First-principles data

hydroxylated monoclinic HfO2(-111), with 2.3 terminal OH and 2.3 bridging OH per nm², surface Hf atom (bonded to 6 O, and to N of the adsorbate; 1.7 Å below the adsorbate-free surface's top heavy atom; one of 2 alike) beside the adsorbed product of the step O-Hf(NEtMe)3* → O-Hf(NEtMe)(NMeCHMe)* + HNEtMe (earlier: Hf(NEtMe)4 binds at O-H and loses NEtMe as HNEtMe), coverage 0.76 per nm²
functional: r2SCAN+rVV10
remark: the product may have lower forms
shortest bond length Hf-O: 2.08 Å
longest bond length Hf-O: 2.30 Å
bond length Hf-N (to the adsorbate): 2.27 Å